Formula, Space group, Functional, Result
Sr2Pt4ZnAs3, "P-4m2, #115", r2SCAN, mean Bader charge (Sr) 1.44 e; mean Bader charge (Pt) -0.79 e; mean Bader charge (Zn) 0.44 e; mean Bader charge (As) -0.06 e
KSn4(PO4)3, "R3c, #161", r2SCAN, mean Bader charge (K) 0.88 e; mean Bader charge (Sn) 1.45 e; mean Bader charge (P) 3.88 e; mean Bader charge (O) -1.53 e
Y3Sb, "P42/n, #86", r2SCAN+rVV10, mean Bader charge (Y) 0.78 e; mean Bader charge (Sb) -2.32 e
C16H10N4, "C2, #5", r2SCAN+rVV10, mean Bader charge (C) 0.27 e; mean Bader charge (H) 0.08 e; mean Bader charge (N) -1.28 e
Al2GeTe4, "I-4, #82", r2SCAN+rVV10, mean Bader charge (Al) 1.98 e; mean Bader charge (Ge) 0.48 e; mean Bader charge (Te) -1.11 e
Y6InGe2Se3, C2/m, r2SCAN+rVV10, mean Bader charge (Y) 1.71 e; mean Bader charge (In) -1.60 e; mean Bader charge (Ge) -2.06 e; mean Bader charge (Se) -1.50 e
Ba2YScS5, "Cmc21, #36", r2SCAN+rVV10, mean Bader charge (Ba) 1.48 e; mean Bader charge (Y) 2.02 e; mean Bader charge (Sc) 1.85 e; mean Bader charge (S) -1.36 e
FrBi2S4, "P-1, #2", r2SCAN+rVV10, mean Bader charge (Fr) 0.83 e; mean Bader charge (Bi) 1.26 e; mean Bader charge (S) -0.84 e
(VO)2F4·3H2O, "C2/c, #15", r2SCAN+U+rVV10, mean Bader charge (V) 2.22 e; mean Bader charge (O) -1.08 e; mean Bader charge (H) 0.66 e; mean Bader charge (F) -0.75 e
C19H14O2, "P-1, #2", r2SCAN+rVV10, mean Bader charge (C) 0.05 e; mean Bader charge (H) 0.10 e; mean Bader charge (O) -1.16 e
CuPdSe2, "Pmna, #53", r2SCAN, mean Bader charge (Cu) 0.51 e; mean Bader charge (Pd) 0.17 e; mean Bader charge (Se) -0.34 e
TaNb5W4, "P4/mmm, #123", r2SCAN, mean Bader charge (Ta) -0.05 e; mean Bader charge (Nb) 0.57 e; mean Bader charge (W) -0.70 e
GdYPBr2, "P3m1, #156", r2SCAN+rVV10, mean Bader charge (Gd) 1.69 e; mean Bader charge (Y) 1.82 e; mean Bader charge (P) -2.01 e; mean Bader charge (Br) -0.75 e
K(O2)4, "P1, #1", r2SCAN+rVV10, mean Bader charge (K) 0.91 e; mean Bader charge (O) -0.11 e
C14H18N4Se2, "P-1, #2", r2SCAN+rVV10, mean Bader charge (C) 0.29 e; mean Bader charge (H) 0.05 e; mean Bader charge (N) -1.29 e; mean Bader charge (Se) 0.11 e
Pt2AsO6, "P42/mnm, #136", r2SCAN, mean Bader charge (Pt) 1.64 e; mean Bader charge (As) 2.55 e; mean Bader charge (O) -0.97 e
Ni3Pd2Ga8, "Cmmm, #65", r2SCAN, mean Bader charge (Ni) -0.47 e; mean Bader charge (Pd) -0.86 e; mean Bader charge (Ga) 0.39 e
FrAgPuSe3, "Cmcm, #63", r2SCAN+rVV10, mean Bader charge (Fr) 0.81 e; mean Bader charge (Ag) 0.19 e; mean Bader charge (Pu) 1.80 e; mean Bader charge (Se) -0.93 e
PuGa6, P4/nbm, r2SCAN, mean Bader charge (Pu) 1.20 e; mean Bader charge (Ga) -0.20 e
LaCuIn2, I4/mmm, r2SCAN, mean Bader charge (La) 1.28 e; mean Bader charge (Cu) -0.58 e; mean Bader charge (In) -0.35 e
CoNiPd2, P4/mmm, r2SCAN, mean Bader charge (Co) 0.51 e; mean Bader charge (Ni) 0.20 e; mean Bader charge (Pd) -0.36 e
Mn3Co20B6, "Fm-3m, #225", r2SCAN, mean Bader charge (Mn) 0.71 e; mean Bader charge (Co) 0.05 e; mean Bader charge (B) -0.53 e
NiAs-type TiSb, "P63/mmc, #194", r2SCAN, mean Bader charge (Ti) 1.25 e; mean Bader charge (Sb) -1.25 e
Ca3Pt5Ga6, "Pmmn, #59", r2SCAN, mean Bader charge (Ca) 1.41 e; mean Bader charge (Pt) -1.35 e; mean Bader charge (Ga) 0.42 e